First-principles data

Sc2Cu2GeSn (P3m1) by PBEsol → incompressibility 104 GPa
Tl3In5S4 (P3m1) by PBEsol → incompressibility 29 GPa